First-principles data

formula  case  functional  atomic spin population (Voronoi partitioning) [electrons]
Si  substitutional nickel atom (Ni(Si)), charge -2, spin 1, about C3v symmetry, nucleus: Si with 4 Si at 2.35 to 2.36 Å, 6.02 Å from the atom with the most spin, mean of 3 alike  PBEsol on HSE06 geometries  0.013